Simulation summary

## CoCaF6 [R-3m]
r2SCAN results
ρ: 3.784 g/cm3
⟨dNN⟩: 1.928 Å
lattice constant a: 6.925 Å
c-axis lattice parameter: 6.751 Å
average nearest-neighbor distance at the 12-coordinate Ca site: 2.613 Å